First-principles data

## ZrO₂ in the tetragonal P42/nmc structure with Sb replacing 6.25% of the cations, charge-balanced by vacancies on 1.56% of the O sites, zero stress, one Zr₃₀Sb₂O₆₃ special quasirandom structure (SQS)
DFT (r2SCAN) results
remark: not checked against measurements
minimum pseudocubic lattice parameter: 5.108 angstrom
intermediate edge length of the pseudocubic cell: 5.123 angstrom
length of the longest pseudocubic cell edge: 5.249 angstrom

## monoclinic Hf₀.₅Zr₀.₅O₂ of space group P21/c doped with Nb at a 6.25% cation-site fraction and N at a 3.12% anion-site fraction, zero stress, one Hf₁₅Zr₁₅Nb₂O₆₂N₂ special quasirandom structure (SQS)
DFT-LDA results
remark: not checked against measurements
minimum pseudocubic lattice parameter: 5.063 angstrom
intermediate edge length of the pseudocubic cell: 5.146 angstrom
length of the longest pseudocubic cell edge: 5.236 angstrom

## antipolar Pbca-Hf₀.₅Zr₀.₅O₂ with 6.25% of the host cations replaced by yttrium and 1.56% of the oxygen sites left vacant to compensate, on a (001) polar-phase template at +3% epitaxial strain, in its own energetically favored orientation, one Hf₁₅Zr₁₅Y₂O₆₃ quasirandom configuration
r²SCAN+rVV10 results
remark: not checked against measurements
minimum pseudocubic lattice parameter: 4.911 angstrom
intermediate edge length of the pseudocubic cell: 5.207 angstrom
length of the longest pseudocubic cell edge: 5.420 angstrom

## 3.12 cat.% Si-doped tetragonal Hf₀.₅Zr₀.₅O₂ (P42/nmc) with 3.12% uncompensated O vacancies per O site, zero stress, one Zr₁₆Hf₁₅SiO₆₂ special quasirandom structure (SQS)
hybrid DFT (HSE06) results
remark: not checked against measurements; the tetragonal cell is distorted, and is tetragonal only on average
minimum pseudocubic lattice parameter: 5.059 angstrom
intermediate edge length of the pseudocubic cell: 5.067 angstrom
length of the longest pseudocubic cell edge: 5.204 angstrom

## Ce-doped monoclinic HfO₂ (P21/c) with 6.25% of cation sites substituted, on a (111) polar-phase template at +3% epitaxial strain, in its own energetically favored orientation, one Hf₃₀Ce₂O₆₄ quasirandom configuration
DFT-LDA results
remark: not checked against measurements
minimum pseudocubic lattice parameter: 4.941 angstrom
intermediate edge length of the pseudocubic cell: 5.093 angstrom
length of the longest pseudocubic cell edge: 5.307 angstrom

## t-phase HfO₂ (space group P42/nmc) with 3.12 cation% Sc and 3.12 cation% Nb, zero stress, one Hf₃₀ScNbO₆₄ special quasirandom structure (SQS)
DFT (r2SCAN) results
remark: not checked against measurements; the tetragonal cell has distorted in this method
minimum pseudocubic lattice parameter: 5.062 angstrom
intermediate edge length of the pseudocubic cell: 5.085 angstrom
length of the longest pseudocubic cell edge: 5.228 angstrom

## monoclinic (P21/c) ZrO2 with Y on 6.25% of the cation sites and Nb on 6.25% of the cation sites, clamped to the polar phase's (001) plane at +2% biaxial strain, in its own lowest orientation, one quasi-random Zr28Y2Nb2O64 cell
r²SCAN+rVV10 results
remark: not checked against measurements
minimum pseudocubic lattice parameter: 5.159 angstrom
intermediate edge length of the pseudocubic cell: 5.170 angstrom
length of the longest pseudocubic cell edge: 5.381 angstrom

## HfO₂ in the tetragonal P42/nmc structure with Mg replacing 3.12% of the cations, charge-balanced by vacancies on 1.56% of the O sites, on a (111) polar-phase template at -2% epitaxial strain, in its own energetically favored orientation, one Hf₃₁MgO₆₃ quasirandom configuration
r²SCAN+rVV10 results
remark: not checked against measurements; the tetragonal cell is distorted, and is tetragonal only on average
minimum pseudocubic lattice parameter: 5.050 angstrom
intermediate edge length of the pseudocubic cell: 5.053 angstrom
length of the longest pseudocubic cell edge: 5.150 angstrom

## HfO₂ in the tetragonal P42/nmc structure with Ba replacing 3.12% of the cations, charge-balanced by vacancies on 1.56% of the O sites, on a (001) polar-phase template at +2% epitaxial strain, in its own energetically favored orientation, one Hf₃₁BaO₆₃ quasirandom configuration
DFT (PBEsol) results
remark: not checked against measurements; the tetragonal cell is distorted, and is tetragonal only on average
minimum pseudocubic lattice parameter: 5.041 angstrom
intermediate edge length of the pseudocubic cell: 5.121 angstrom
length of the longest pseudocubic cell edge: 5.354 angstrom

## tetragonal (P42/nmc) HfO2 with Ti on 6.25% of the cation sites, clamped to the polar phase's (111) plane at -2% biaxial strain, in its own lowest orientation, one quasi-random Hf30Ti2O64 cell
DFT (r2SCAN) results
remark: not checked against measurements; the tetragonal cell is distorted, and is tetragonal only on average
minimum pseudocubic lattice parameter: 5.092 angstrom
intermediate edge length of the pseudocubic cell: 5.098 angstrom
length of the longest pseudocubic cell edge: 5.278 angstrom

## antipolar orthorhombic (Pbca) Hf0.5Zr0.5O2 with Gd on 6.25% of the cation sites and compensating vacancies on 1.56% of the O sites, clamped to the polar phase's (001) plane at +3% biaxial strain, in its own lowest orientation, one quasi-random Hf15Zr15Gd2O63 cell
DFT (r2SCAN) results
remark: not checked against measurements
minimum pseudocubic lattice parameter: 4.931 angstrom
intermediate edge length of the pseudocubic cell: 5.222 angstrom
length of the longest pseudocubic cell edge: 5.443 angstrom

## antipolar orthorhombic (Pbca) HfO2 with Mn on 3.12% of the cation sites and compensating vacancies on 1.56% of the O sites, stress-free, one quasi-random Hf31MnO63 cell
DFT (PBEsol) results
remark: not checked against measurements
minimum pseudocubic lattice parameter: 4.989 angstrom
intermediate edge length of the pseudocubic cell: 5.058 angstrom
length of the longest pseudocubic cell edge: 5.215 angstrom

## HfO₂ in the tetragonal P42/nmc structure with Al replacing 12.5% of the cations, charge-balanced by vacancies on 3.12% of the O sites, on a (111) polar-phase template at -2% epitaxial strain, in its own energetically favored orientation, one Hf₂₈Al₄O₆₂ quasirandom configuration
DFT-LDA results
remark: not checked against measurements; the tetragonal cell is distorted, and is tetragonal only on average
minimum pseudocubic lattice parameter: 4.971 angstrom
intermediate edge length of the pseudocubic cell: 5.005 angstrom
length of the longest pseudocubic cell edge: 5.076 angstrom

## monoclinic ZrO₂, space group P21/c, doped with terbium (6.25% of cation sites) and containing 1.56% compensating oxygen vacancies, zero stress, one Zr₃₀Tb₂O₆₃ special quasirandom structure (SQS)
DFT (r2SCAN) results
remark: not checked against measurements
minimum pseudocubic lattice parameter: 5.191 angstrom
intermediate edge length of the pseudocubic cell: 5.232 angstrom
length of the longest pseudocubic cell edge: 5.359 angstrom

## tetragonal (P42/nmc) Hf0.5Zr0.5O2 with Be on 3.12% of the cation sites and compensating vacancies on 1.56% of the O sites, stress-free, one quasi-random Zr16Hf15BeO63 cell
DFT (PBEsol) results
remark: not checked against measurements
minimum pseudocubic lattice parameter: 5.061 angstrom
intermediate edge length of the pseudocubic cell: 5.063 angstrom
length of the longest pseudocubic cell edge: 5.175 angstrom

## oxygen-deficient antipolar Pbca ZrO₂ with cation fractions of 3.12% Gd and 3.12% Ga compensated by vacancies at 1.56% of the oxygen positions, zero stress, one Zr₃₀GdGaO₆₃ special quasirandom structure (SQS)
DFT (r2SCAN) results
remark: not checked against measurements
minimum pseudocubic lattice parameter: 5.056 angstrom
intermediate edge length of the pseudocubic cell: 5.113 angstrom
length of the longest pseudocubic cell edge: 5.267 angstrom